Crystal, Space group, Theory, Remark, Cell volume per atom [Å³/atom]
SnFe2Mn, Fm-3m, r2SCAN meta-GGA, not the ground state; doubtful, 14.1